At the r2SCAN meta-GGA level, an In atom (bonded to 5 O; 3.84 Å from the defect) at an O vacancy (charge 0; the missing O was bonded to 2 In and 2 Ga; nearest metals Ga at 1.6 Å, In at 2.1 Å, Ga at 2.2 Å, In at 2.4 Å and Ga at 3.4 Å) in amorphous In-Ga oxide (In:Ga = 2:1) (remark: such values missed their lab check, which had only other elements; a learned potential made the glass; the structure isn't a minimum in HSE06) shows a QCC C_Q for In-115 of 140 MHz and an asymmetry parameter of the nuclear quadrupole interaction of 0.58. According to HSE06 on r²SCAN geometries, an In atom (neighbours O at 2.08, 2.12, 2.15 and 2.15 Å; H at 1.85 Å; nearest metal Zn at 3.13 Å; 1.85 Å from the defect) at an O vacancy holding two H (charge 0; as two H on metals; the missing O was bonded to 2 In and 2 Zn; nearest metals Zn at 2.1 Å, In at 2.3 Å, In at 2.5 Å, In at 3.0 Å and Zn at 3.3 Å) in amorphous indium zinc oxide with an atomic In:Zn ratio of 2:1 (remark: such values missed their lab check, which had only other elements; a learned potential made the glass; includes a lasting rearrangement of the glass) has a QCC C_Q for In-115 of 251 MHz and an asymmetry parameter of the nuclear quadrupole interaction of 0.31.